| formula | symmetry | theory | hole mass (harmonic mean over directions) [m_e] |
|---|---|---|---|
| CdCa2O3 | Immm | vdW-DF-cx | 1.123 |
| CsGeF3 | R3c | optB88-vdW | 1.400 |